Calculated properties

SiO2/Si0.75Ge0.25(001) strained to Si, Si dangling bond (backed by two Si and one Ge, a centre of the Pb family) with added O near the interface, Si0.75Ge0.25 side of interface 1, d = 0.9 Å | HSE06 (remark: one site in one model; the site was built around H, so may be tight; a lower structure may be missing; the passivant also bonds to other atoms; includes a wider rearrangement of the stack; its rebonding leaves an atom further out short of a bond; not checked against measurements) | energy gain on capture of a free O atom (positive if bound) without change of the charge state 0 7.42 eV | energy gain on capture of a free O atom (positive if bound) without change of the charge state -1 7.10 eV | BE w.r.t. free O atom (positive = bound, midgap EF in Si0.75Ge0.25) 7.42 eV | binding energy relative to an isolated O atom with the Fermi level at the conduction band minimum of Si0.75Ge0.25 (positive = bound) 7.10 eV
zinc-blende GeSi [F-43m], Ce on Si's site | r²SCAN with HSE06 band edges (remark: not converged with the cell's size; less sure for a partly filled d or f shell; a charge may not be stable; not checked against measurements) | (0/+) level relative to the valence band maximum 0.51 eV | (0/+) level's depth below the conduction band minimum 0.58 eV | (−/0) level relative to the valence band maximum 0.57 eV | (−/0) level's depth below the conduction band minimum 0.53 eV